Calculated properties

compound & symmetry & system & method & remark & result \\
\hline
CeGa3B3 & R3m & - & GGA-PBEsol & - & average DOS within approximately ±0.2 eV of the Fermi level 1.110 states/eV per atom; near-E_F spin polarization 79.51 %; maximum local spin moment 1.016 μB \\
PdNiSi2 & Pmn21 & +1% uniaxial deformation along [001] & GGA-PBEsol & doubtful & average DOS within approximately ±0.2 eV of the Fermi level 0.250 states/eV per atom \\
ordered Ta0.5Nb0.5O2 & Cmmm & - & TPSS & - & average DOS within approximately ±0.2 eV of the Fermi level 0.472 states/eV per atom \\
Al2PBi & R3m & using the Al2PSb cell parameters & GGA-PBEsol & - & average DOS within approximately ±0.2 eV of the Fermi level 0.076 states/eV per atom; G_Hill 27.94 GPa; VRH Young's modulus 73.81 GPa; c11 108.5 GPa; c12 50.29 GPa; c13 42.66 GPa \\
FePtPdNi & Pmmm & -2% uniaxial strain along [001] & GGA-PBE & - & average DOS within approximately ±0.2 eV of the Fermi level 0.848 states/eV per atom; mean Fermi velocity ⟨v_F⟩ 3.013 10⁵ m/s; near-E_F spin polarization -56.86 %; maximum local spin moment 3.146 μB; strain energy per atom 2.895 meV per atom; uniaxial stress (tension positive) -3.212 GPa \\
FeCo4 & C2/m & +2% uniaxial deformation along [100] & optB88-vdW & - & average DOS within approximately ±0.2 eV of the Fermi level 1.039 states/eV per atom; near-E_F spin polarization -64.69 %; maximum local spin moment 2.541 μB \\
BaFe2S4 & I4/m & -1.5% uniaxial deformation along [001] & GGA-PBE & doubtful: the average over energy may be far from the value at the Fermi level itself, and can even change the other way & average DOS within approximately ±0.2 eV of the Fermi level 0.621 states/eV per atom \\
Sc5N4P & C2/m & - & DFT-LDA & - & average DOS within approximately ±0.2 eV of the Fermi level 0.093 states/eV per atom \\
TiGe & I-4m2 & - & GGA-PBE & - & average DOS within approximately ±0.2 eV of the Fermi level 0.371 states/eV per atom \\
MgAuGa & P-62m & biaxial ε_∥ = +1%, (11-20) plane & GGA-PBEsol & - & average DOS within approximately ±0.2 eV of the Fermi level 0.283 states/eV per atom; strain energy per atom 1.233 meV per atom; half-trace of the in-plane stress tensor (compression negative) 1.287 GPa \\
RuCuAl4 & Cmmm & biaxial ε_∥ = +2%, (100) plane & DFT-LDA & - & average DOS within approximately ±0.2 eV of the Fermi level 0.297 states/eV per atom; strain energy per atom 7.669 meV per atom; half-trace of the in-plane stress tensor (compression negative) 4.414 GPa \\
Co2ZrSi2 & I4/mmm & - & DFT-LDA & - & average DOS within approximately ±0.2 eV of the Fermi level 0.519 states/eV per atom \\